First-principles data

According to HSE06 + SOC, the interface of In0.25Al0.0625Ga0.6875Sb with Ga0.875Al0.125Sb on AlAs0.3125Sb0.6875(001) has a conduction band offset Ec(Al0.125Ga0.875Sb) − Ec(In0.25Al0.0625Ga0.6875Sb) of 0.146 eV, a valence band offset Ev(In0.25Al0.0625Ga0.6875Sb) − Ev(Al0.125Ga0.875Sb) of 0.112 eV, a calculated Eg(In0.25Al0.0625Ga0.6875Sb) of 0.528 eV and a calculated Eg(Al0.125Ga0.875Sb) of 0.785 eV.

At the r2SCAN+rVV10 with HSE06 band edges level, the Sn-terminated orthorhombic perovskite-structured SrSnO3(010)–TiN(001) interface shows an electron injection barrier of -0.37 eV.

At the r2SCAN with HSE06 band edges level, CdS(000-1) covered by Sc5Sn3 (remark: this method failed its lab check) shows an electron injection barrier of -0.01 eV and a hole injection barrier of 2.17 eV.

At the r2SCAN+rVV10 level, P42/mnm MgF2(110) on graphene (remark: an idealized interface; this method failed its lab check) shows an inverse interface capacitance (electronic and ionic response) of 12.1 m²/F and a ΔEOT (relaxed ions) of 4.2 Å.

According to r2SCAN+rVV10, monolayer ZrSe3 on a Pt(111) electrode (remark: the sheet didn't stay whole) has an unrelaxed W_sep of 1.785 J/m2, an interlayer distance of 2.417 Å, a work function Φ of the contact of 5.799 eV and a vacuum level change (sheet-covered minus bare surface) of -0.826 eV.

At the r²SCAN level, crystalline Re on a ZrO2 substrate, with 4.5 interfacial O atoms per nm² (remark: a learned potential made the glass; this method failed its lab check) shows an effective gate work function φm,eff of 4.441 eV.

At the HSE level, a Ga2AsP(100) [zincblende (110)]/CuAlSe2(110) junction (remark: not checked against measurements) shows a valence band offset Ev(Ga2AsP) − Ev(CuAlSe2) of 0.38 eV and a conduction band offset Ec(Ga2AsP) − Ec(CuAlSe2) of -0.16 eV.

At the r2SCAN+rVV10 level, WC(10-11) grown on ZnAs(010) (remark: this method failed a lab check: work of separation) shows an ideal work of separation (W_sep) of 2.17 J/m2.

At the r2SCAN+rVV10 with HSE06 band edges level, Sr3GaN3(0001) with a Bi4Se3(0001) overlayer (remark: this method failed a lab check: a barrier's change between two metals on one substrate) shows an electron injection barrier of 0.80 eV and a hole injection barrier of 0.62 eV.

According to r2SCAN+rVV10, hexagonal CdS(10-10) grown on CrI3(0001) has an ideal work of separation (W_sep) of 0.26 J/m2, a shortest interfacial contact distance of 3.61 Å and an interface dipole potential step ΔV of 0.40 eV.

At the HSE06 + SOC level, the interface of Ge0.625Si0.375 with Si on Si0.75Ge0.25(001) shows a conduction band offset Ec(Si) − Ec(Si0.375Ge0.625) of -0.384 eV, a valence band offset Ev(Si0.375Ge0.625) − Ev(Si) of 0.531 eV, a calculated Eg(Si0.375Ge0.625) of 0.814 eV and a calculated Eg(Si) of 0.961 eV.

At the r2SCAN+rVV10 level, the orthorhombic perovskite-structured SrSnO3(001)–Bi(0001) interface shows an interfacial distance of 2.18 Å.